Task: estimate the MACE-MPA-0 (machine-learned potential) result for Ti2TaFe (P4/mmm, tetragonal) (remark: without LO-TO splitting).
Answer: top zone-centre optical mode 280 cm-1

Task: estimate the r²SCAN result for TiW2Al5 (P4/mmm, tetragonal) (uniaxial strain ε = +0.5% along [110]).
Answer: lattice parameter a 3.879 Å, unit-cell parameter c 8.074 Å, mass per unit volume 7.523 g cm⁻³, average nearest-neighbor distance ⟨dNN⟩ 2.737 Å, shortest Ti–X distance (X in the first shell) 2.737 Å and maximum first-shell bond length around titanium 2.802 Å

Q: What does HSE give for NaTi2O4 (Pnma, orthorhombic) (remark: doubtful: the k-points may have missed a band edge, or a crossing of bands)?
A: The computed band gap is 0.00 eV.

Task: estimate the HSE06+D3(BJ) result for Hf3TiSe5Te3 (P3m1, trigonal).
Answer: computed band gap 0.00 eV

Q: What does MACE-MPA-0 (machine-learned potential) give for TaMnIr6 (P4/mmm) (remark: without LO-TO splitting)?
A: The top zone-centre optical mode is 206 cm-1.

Q: What does GGA-PBEsol give for Na4Cu2I5Cl (C2/m, monoclinic)?
A: The volume per atom is 27.9 Å^3/atom.

Q: What does HSE give for Sr2In6Ge (P-3m1, trigonal)?
A: The volume per atom is 27.9 Å^3/atom.

Q: What does PET-OMat-S (machine-learned potential) give for Ti3Ni2Zn (P4/mmm, tetragonal)?
A: The B0 is 136 GPa.